Hg₄SSe₂Te [I4̄2m], neutral hydrogen in an interstitial position, 32-atom cell, μ_i = μ_i(pure element) / optB88-vdW (remark: doubtful: it includes the strain energy of another functional's geometry) / formation enthalpy: 0.7 eV
CdHg₃S₈Zn₄ [P3m1], neutral missing zinc atom (site 4 of 4), 48-atom cell, μ_i = μ_i(pure element) / DFT (r2SCAN) / formation enthalpy: 4.2 eV
Bi₂RhY [P4/nmm], neutral missing yttrium atom, 32-atom cell, μ_i = μ_i(pure element) / r2SCAN+SOC (remark: doubtful: it includes the strain energy of another functional's geometry) / formation enthalpy: 2.8 eV
La₅Pb₃Sb [P6₃/mcm], neutral missing lead atom, 36-atom cell, μ_i = μ_i(pure element) / hybrid DFT (HSE06) (remark: doubtful: it includes the strain energy of another functional's geometry) / formation enthalpy: 2.9 eV
Co₅Ru₃Si₈ [R3], neutral missing cobalt atom (next to 7 Si), 32-atom cell, μ_i = μ_i(pure element) / DFT (PBEsol) / formation enthalpy: 1.4 eV
CaRhN [P42/mmc], neutral Rh vacancy, 24-atom cell, from the pure elements / DFT (r2SCAN) / formation enthalpy: 2.1 eV
Al₅As₆In [C2], neutral arsenic self-interstitial, 48-atom cell, μ_i = μ_i(pure element) / PBEsol+D3(BJ) (remark: doubtful: it includes the strain energy of another functional's geometry) / formation enthalpy: 2.6 eV
BaLaTe₂ [R3m], neutral lanthanum-on-barium antisite defect, 28-atom cell, μ_i = μ_i(pure element) / DFT (r2SCAN) / formation enthalpy: 0.7 eV
YZrSb [I4/mmm], neutral Zr vacancy, 30-atom cell, from the pure elements / MACE-MPA-0 (machine-learned potential) / formation enthalpy: 1.4 eV
Ge₂Pd₄Si₂Zr₃ [C2/m], neutral missing zirconium atom (6-fold site), 33-atom cell, μ_i = μ_i(pure element) / hybrid DFT (HSE06) (remark: doubtful: it includes the strain energy of another functional's geometry) / formation enthalpy: 3.1 eV
Rh₅Sr₂Zn₅ [Pmmm], neutral rhodium-on-zinc antisite defect (next to 4 Rh and 4 Zn), 24-atom cell, μ_i = μ_i(pure element) / hybrid DFT (HSE06) (remark: doubtful: it includes the strain energy of another functional's geometry) / formation enthalpy: 0.5 eV
Cd₂Mg₂S₇Zn₃ [P1], neutral zinc-on-cadmium antisite defect (site 2 of 2), 28-atom cell, μ_i = μ_i(pure element) / MACE-MPA-0 (machine-learned potential) / formation enthalpy: -0.3 eV
Ca₂CuPt₃ [R3̄m], neutral missing copper atom, 24-atom cell, μ_i = μ_i(pure element) / r2SCAN+rVV10 (remark: doubtful: it includes the strain energy of another functional's geometry) / formation enthalpy: 1.4 eV
Ti5Nb2Au [I4/mmm], neutral Ti vacancy (next to 8 Ti), 32-atom cell, from the pure elements / TM (remark: doubtful: it includes the strain energy of another functional's geometry) / formation enthalpy: 1.6 eV
W2Ir5Pt [Amm2], neutral W vacancy (site 1 of 2), 32-atom cell, from the pure elements / hybrid DFT (HSE06) (remark: doubtful: it includes the strain energy of another functional's geometry) / formation enthalpy: 1.9 eV
N₄NbTa₂V [Pmm2], neutral missing niobium atom, 32-atom cell, μ_i = μ_i(pure element) / DFT (LDA) (remark: doubtful: it includes the strain energy of another functional's geometry) / formation enthalpy: 4.9 eV
Ba3Hf2VO9 [P-3m1], neutral Hf interstitial, 30-atom cell, from the pure elements / DFT (r2SCAN) (remark: doubtful) / formation enthalpy: 5.0 eV
IrLa₂O₂P₂Rh [P4̄m2], neutral missing oxygen atom (site 2 of 2), 32-atom cell, μ_i = μ_i(pure element) / DFT (PBEsol) / formation enthalpy: 5.1 eV
Zn6SeTe5 [Pm], neutral Zn-on-Te antisite (site 5 of 5), 24-atom cell, from the pure elements / DFT (PBEsol) / formation enthalpy: 3.2 eV
Ba3MgAg3 [P-1], neutral Ba vacancy (7-fold site), 28-atom cell, from the pure elements / SevenNet-0 (machine-learned potential) / formation enthalpy: 1.3 eV
CdS₃SeZn₃ [P3m1], neutral cadmium-on-zinc antisite defect (next to 1 S and 3 Se), 32-atom cell, μ_i = μ_i(pure element) / DFT (PBEsol) / formation enthalpy: 0.5 eV
AlGa₃P₃Sb [Amm2], neutral aluminum-on-phosphorus antisite defect (next to 4 Ga), 32-atom cell, μ_i = μ_i(pure element) / SG4 (remark: doubtful: it includes the strain energy of another functional's geometry) / formation enthalpy: 2.1 eV
ordered Sc₀.₆₂₅In₀.₃₇₅N [Pmmm], neutral missing nitrogen atom (site 1 of 4), 32-atom cell, μ_i = μ_i(pure element) / DFT (PBEsol) / formation enthalpy: 1.8 eV
RhNi4CuAl6 [Amm2], neutral Ni vacancy (site 4 of 4), 24-atom cell, from the pure elements / SevenNet-l3i5 (machine-learned potential) / formation enthalpy: 1.1 eV
CoHfMoTi [F4̄3m], neutral hafnium-on-cobalt antisite defect, 32-atom cell, μ_i = μ_i(pure element) / DFT (r2SCAN) / formation enthalpy: 1.1 eV
Ge₄Hf₂Ni₄Ti [Immm], neutral nickel-on-germanium antisite defect (9-fold site), 33-atom cell, μ_i = μ_i(pure element) / optB88-vdW (remark: doubtful: it includes the strain energy of another functional's geometry) / formation enthalpy: 1.4 eV
tetragonal antiperovskite ClHLi₂O, neutral missing chlorine atom, 40-atom cell, μ_i = μ_i(pure element) / r2SCAN+D4 (remark: doubtful: it includes the strain energy of another functional's geometry) / formation enthalpy: 5.1 eV
Ge₂PdPt₇Si₆ [Pm], neutral missing platinum atom (site 2 of 7), 32-atom cell, μ_i = μ_i(pure element) / hybrid DFT (HSE06) (remark: doubtful: it includes the strain energy of another functional's geometry) / formation enthalpy: 2.7 eV
half-Heusler YPdBi [F-43m], neutral Y-on-Bi antisite, 24-atom cell, from the pure elements / r2SCAN+D3(BJ)-ATM / formation enthalpy: 3.0 eV
Hf₅S₅Se₃Te₂ [Cm], neutral missing sulfur atom (site 3 of 5), 30-atom cell, μ_i = μ_i(pure element) / DFT (r2SCAN) (remark: doubtful: it includes the strain energy of another functional's geometry) / formation enthalpy: 4.5 eV
CaCl₂I₂Rb₂ [I4/mmm], neutral missing chlorine atom, 35-atom cell, μ_i = μ_i(pure element) / DFT (PBEsol) / formation enthalpy: 4.4 eV
Ge₅Si [P2₁], neutral missing germanium atom (site 2 of 5), 24-atom cell, Si-rich growth conditions / DFT (r2SCAN) / formation enthalpy: 3.1 eV